Al2Cl2I3Br (P1) by vdW-DF3-opt1 -> energy of mixing from AlClBr2 and AlClI2 in the P1 structure 9.081 meV/atom